Al3NSb2 (P3m1) was studied in r²SCAN, where its enthalpy of formation equals -0.08 eV per atom.